DFT results

Formula  Symmetry  System  Method  Remark  Formation energy [eV/atom]
LiGaSi2O6  C2/c  -  MACE-MPA-0 (machine-learned potential)  -  -2.64
In3GaSe3S  Pm  sheet, 1 layer  HSE06+D3(BJ)  doubtful: it includes the strain energy of another functional's geometry  -0.54
ordered Hf$_{1.5}$Ti$_{1.5}$Al$_{0.25}$In$_{0.75}$  No. 42  -  PET-OMAD-S (machine-learned potential)  -  -0.15
ordered Ag$_{2}$Te$_{0.5}$Se$_{2.5}$  No. 87  -  r2SCAN  -  -0.08
FeCoPt4Ni4  P4mm  -  r2SCAN  -  -0.13
BaAlGaO$_{4}$  No. 173  -  PBEsol  -  -2.66
KGaTe$_{2}$  No. 122  -  PET-OMat-S (machine-learned potential)  -  -0.68
BaPb$_{3}$O$_{4}$  No. 6  -  vdW-DF-C09  doubtful: it includes the strain energy of another functional's geometry  -1.66
ordered MgSe$_{0.25}$S$_{0.25}$Te$_{0.5}$  No. 82  -  r2SCAN  -  -1.29
MoBiO$_{4}$  No. 30  -  r2SCAN  -  -1.74
MgAlGaHfO6  R3  -  RPA@r2SCAN  -  -3.06
Ga$_{4}$Al$_{2}$AsSb$_{5}$  No. 5  -  PBEsol  -  -0.15
Cs$_{2}$SrZn$_{2}$S$_{4}$  No. 12  -  MACE-MPA-0 (machine-learned potential)  -  -1.25
CaSnCd$_{2}$O$_{4}$  No. 25  -  HSE06  -  -1.51
Pu$_{4}$BiSb$_{3}$  No. 221  -  BEEF-vdW  -  -0.68
Po$_{2}$S$_{3}$O  No. 224  -  LDA  doubtful: it includes the strain energy of another functional's geometry  -0.07
ZrPtNiPd3  R3m  -  SevenNet-l3i5 (machine-learned potential)  -  -0.43
Cs2AgNbS4  Fddd  -  PET-MAD-S 1.6+D3(BJ) (machine-learned potential)  -  -1.29
ordered YTe$_{0.5}$S$_{0.5}$  No. 160  -  MACE-MPA-0 (machine-learned potential)  -  -1.71
LiBa$_{2}$Sr$_{2}$B$_{3}$N$_{6}$  No. 69  -  LDA  doubtful: it includes the strain energy of another functional's geometry  -1.46
Ag$_{2}$MoBr$_{6}$  No. 148  nanosheet, thickness 1 layer  rVV10  -  -0.60
Sr$_{2}$HgP$_{2}$  No. 36  -  BEEF-vdW  -  -0.81
B19 WIr  -  -  PBEsol  -  -0.31
Na$_{4}$AgCl$_{5}$  No. 166  -  PET-MAD-S 1.6 (machine-learned potential)  -  -1.82
ordered Ir$_{2}$Si$_{0.75}$Ge$_{0.25}$  No. 6  -  r2SCAN+SOC  doubtful: it includes the strain energy of another functional's geometry  -0.35
ordered Mg$_{0.25}$Cd$_{0.75}$Se$_{0.5}$Te$_{0.5}$  No. 8  -  LDA  doubtful: it includes the strain energy of another functional's geometry  -0.58
SrZrPt$_{2}$  No. 123  -  rMS-RPBEl  doubtful: it includes the strain energy of another functional's geometry  -0.87
Pb4Sn3S7  R3m  -  MS1  -  -0.41
AgGaSTe  No. 24  -  HSE06  -  -0.48
MnSnSe$_{4}$  No. 12  nanosheet, thickness 1 layer  r2SCAN+rVV10  -  -0.46
CaZn$_{2}$Sn$_{2}$  No. 139  -  r2SCAN  -  -0.28
D019 WIr$_{3}$  -  -  LDA  doubtful: it includes the strain energy of another functional's geometry  -0.37